At the r²SCAN+SOC level, the point defect S_C in trigonal CN4Nb4W (space group P3m1) (1/4 substitution) shows a density of states within about 0.4 eV of the Fermi level of 0.168 states/eV per atom.

According to PW91, rhombohedral Pd-Au-Al compound PdAuAl4 (space group R-3m) has a theoretical band gap of 0.00 eV.

At the r²SCAN level, a (10-11) thin film of Zr (~10 Å thick, outermost Zr replaced by Hf) shows a work function of 3.86 eV.

According to GGA-PBE, the (11-20) surface of TaNbN2 (space group P-6m2) (4.4 Å film) (remark: doubtful: it includes the strain energy of another functional's geometry) has a surface energy of 2.82 J/m².

According to PBE+D3(BJ), a sheet of PtTe (space group R-3m) (2 layers) has a cleavage energy of 1.00 J/m².

At the RPBE level, the (100) surface plane of monoclinic magnesium zinc oxide Mg5ZnO6 (space group C2/m) (film thickness 19.0 Å) shows an ionization potential of 4.64 eV.

At the GGA-PBE level, the neutral point defect Vac_La (7-fold site) in orthorhombic GeLa2Si (space group Amm2) (pure-element reservoirs, 32-atom supercell) shows a defect formation energy of 2.82 eV.

According to MACE-MPA-0 (machine-learned potential), AlB2-type LuB2 (space group P6/mmm) has an energy of formation of -0.71 eV per atom.

At the PET-MAD-S 1.6 (machine-learned potential) level, a sheet of NbWMoS6 (space group Cm) (1 layer) (remark: doubtful: it includes the strain energy of another functional's geometry) shows an energy of formation of -1.05 eV per atom.

At the LDA level, the point defect Br_Se (next to 3 Ga) in trigonal GaIn3Se2Te2 (space group P3m1) (1/8 substitution) shows a theoretical gap between filled and empty levels of 0.000 eV.

According to GFN1-xTB (tight binding), cubic Ge5Si3 (space group P-43m) has a highest zone-centre vibration of the computed cell of 325.7 cm⁻¹ and an energy of mixing from Si and Ge in the Fd-3m structure of -46.22 meV/atom.

According to MACE-MPA-0 (machine-learned potential), the (10-10) surface plane of hexagonal Mg-Y-Tl compound MgYTl (space group P-62m) (film thickness 6.5 Å) has a surface energy of 1.00 J/m².

According to PET-OMat-S (machine-learned potential), tetragonal BrCl5K2W (space group I4mm) has a volume of 29.4 Å³ per atom.

According to GGA-PBEsol, orthorhombic Hf-Ru compound HfRu (space group Cmmm) ((110) biaxial strain, ε∥ = -2%) has a density of states within about 0.4 eV of the Fermi level of 0.250 states/eV per atom.

According to PBE+D3, a neutral Ba vacancy in BaIn4 (space group I4/mmm) (25-atom cell) has a density of states within about 0.4 eV of the Fermi level of 0.323 states/eV per atom.

At the LDA level, a (010) thin film of W-Mo compound WMo (thickness ≈ 9 Å, indexed as {110} in the underlying cubic cell, Ru substituted for the outermost Mo) shows a density of states within about 0.2 eV of the Fermi level of 1.177 states/eV per atom.